DFT results

We ran DD-r2SCANH with spin-orbit coupling on Sn2IF3 (space group Cmcm) and found that its difference between the lowest direct and fundamental band gaps (E_dir − Eg) in DD-r2SCANH is 0.20 eV.